DFT results

## Co$_{4}$Pd$_{3}$Pt$_{2}$ (C2/m), lattice fixed to that of Co$_{4}$Pd$_{3}$Ni$_{2}$
HSE06 hybrid DFT results
density of states N(E) averaged over approximately E$_{F}$ ± 0.2 eV: 0.309 states/eV per atom
near-E$_{F}$ spin polarization: -32.82 %
maximum local spin moment: 2.304 μB

## Ni$_{2}$Cu$_{2}$Al$_{3}$ (I4mm), (001) in-plane biaxial strain of +2.4%
DFT (PBEsol) results
density of states N(E) averaged over approximately E$_{F}$ ± 0.2 eV: 0.339 states/eV per atom
E$_{strain}$: 5.688 meV atom⁻¹
mean in-plane stress (negative in compression): 3.519 GPa

## BaNiGe3 (I4mm), on the lattice of BaPtGe3
r2SCAN meta-GGA results
density of states N(E) averaged over approximately E$_{F}$ ± 0.2 eV: 0.418 states/eV per atom

## Hf$_{4}$CrFe$_{3}$ (P4/mmm)
DFT-LDA results
density of states N(E) averaged over approximately E$_{F}$ ± 0.2 eV: 0.763 states/eV per atom
near-E$_{F}$ spin polarization: -20.35 %
maximum local spin moment: 1.066 μB